With rev-vdW-DF2, we obtain for the As_Nb defect 0.7 Å beneath the Si-terminated (10-12) surface of NbSi2 (As relaxes off the site) (remark: this method missed its lab check on pure metals) a formation energy of substitutional As at the Nb site relative to AsH3(g) − 3/2 H2(g) and Nb(s) of 0.73 eV.

With RPBE on rescaled rev-vdW-DF2 geometries, we obtain for C in place of one Si atom 2.1 Å below the Sc-terminated ScSi(010) surface (axes c < a < b) (remark: the same calculation in rev-vdW-DF2 missed its lab check on pure metals) a formation energy of substitutional C at the Si site with respect to CH4(g) − 2 H2(g) and Si(s) of 3.68 eV.

With RPBE on rescaled rev-vdW-DF2 geometries, we obtain for the Ag_Ti defect 1.0 Å beneath the Si-terminated (111) surface of C54-TiSi2 (axes a < b < c) (remark: the same calculation in rev-vdW-DF2 missed its lab check on pure metals; the clean surface is partly reconstructed) a substitutional formation energy E_form (Ag supplied by solid silver, Ti removed to solid titanium) of 2.23 eV and a solute segregation energy (zero at the corresponding site 4.7 Å deep, negative where this site is more stable) of -1.18 eV.

With RPBE on rescaled rev-vdW-DF2 geometries, we obtain for Ni/Si-terminated NiSi(111) with one Si atom 4.9 Å below the surface replaced by C (axes b < a < c) (remark: the same calculation in rev-vdW-DF2 missed its lab check on pure metals) a formation energy of substitutional C at the Si site with respect to CH4(g) − 2 H2(g) and Si(s) of 4.63 eV.

With r2SCAN+rVV10 on rescaled rev-vdW-DF2 geometries, we obtain for Mo in place of one Cu atom 3.5 Å below the Al-terminated θ-CuAl2(001) surface (remark: the same calculation in rev-vdW-DF2 missed its lab check on pure metals) a substitutional formation energy E_form (Mo supplied by solid molybdenum, Cu removed to solid copper) of 1.62 eV.

Calculations on W in place of one Si atom in the top plane of the Si-terminated tetragonal MoSi2(112) surface with BEEF-vdW on rescaled rev-vdW-DF2 geometries (remark: the same calculation in rev-vdW-DF2 missed its lab check on pure metals) yield a substitutional formation energy E_form (W supplied by solid tungsten, Si removed to solid silicon) of 2.61 eV and a solute segregation energy (zero at the corresponding site 4.4 Å deep, negative where this site is more stable) of 0.11 eV.

With rev-vdW-DF2, we obtain for W in place of one Si atom in the top plane of the Si-terminated CoSi2(111) surface (W relaxes off the site) (remark: this method missed its lab check on pure metals; the thin clean slab is slightly more stable with its upper planes slid) a substitutional formation energy E_form (W supplied by solid tungsten, Si removed to solid silicon) of 1.45 eV and a solute segregation energy (zero at the corresponding site 6.1 Å deep, negative where this site is more stable) of 0.62 eV.

With rev-vdW-DF2, we obtain for a single sulfur solute atom on a substitutional site 2.5 Å below the (110) surface of copper (remark: this method missed its lab check on pure metals) a substitution energy ΔE_sub (S reservoir: H2S gas minus H2, Cu reservoir: solid Cu) of 0.51 eV and a solute segregation energy (zero at the corresponding site 3.7 Å deep, negative where this site is more stable) of -0.05 eV.